Simulation summary

| Compound | Symmetry | Functional | Result |
|---|---|---|---|
| orthorhombic Li2 Mg1 Se4 Te1 | Imma | r2SCAN shifted to the HSE06 gap | refractive index n along [100] at λ = 589 nm 4.32; refractive index at 589 nm for light polarized along b 5.58; n (E ∥ c, λ = 589 nm) 4.34 |
| triclinic C6H13NO3 | P-1 | r2SCAN+rVV10 | shear modulus μ 5.8 GPa; Young's modulus (Y) 14.9 GPa; Poisson's ratio σ 0.28; ρ 1.35 g/cm^3; inverse volume compressibility 10.3 GPa; elastic anisotropy (universal index) 3.1 |